Simulation summary

When AlKS2 (space group I-42d) is calculated with HSEsol, the net moment is 0.00 μB/atom.
When Be2NiCo (space group F-43m) is calculated with r2SCAN, the volume is 9.4 Å³/atom.
When Nb2AcYO8 (space group C2) is calculated with HSE06, the calculated band gap is 5.31 eV.
We ran r2SCAN+U on V3ScKO5 (space group P2/m) (remark: the magnetic order is undecided) and found that its largest atomic moment is 2.22 μB, its magnetisation is 0.15 T and its lead of parallel spins over the best other order is -237 meV per magnetic atom.
When SrVH2O (space group I4/mcm) is calculated with r2SCAN linear response, mean field, the mean-field Néel temperature by linear response is 832 K.
When ScHCl2 (space group C2/m) is calculated with r2SCAN+rVV10, the energy of formation is -1.75 eV/atom.
We ran r2SCAN+rVV10 on SnCs2GeCl6 (space group Fm-3m) and found that its net moment is 0.00 μB/atom.
We ran r2SCAN+U on PaCrF7 (space group Imma) (remark: the magnetic order is undecided) and found that its net moment is 0.00 μB/atom.
We ran r2SCAN+D4 on Hg2OI (space group C2/m) and found that its density is 8.60 g/cm³ and its energy above competing phases is 28 meV/atom.
When the (1 0 0) face of Os2NbSc (space group Fm-3m) is calculated with r2SCAN, the work function is 3.46 eV.
We ran r2SCAN+rVV10 on CrTl2NaCl6 (space group P-3m1) and found that its energy of formation is -1.56 eV/atom.
We ran r2SCAN+rVV10 on Tl3CdSbO4 (space group P-1) and found that its net moment is 0.00 μB/atom.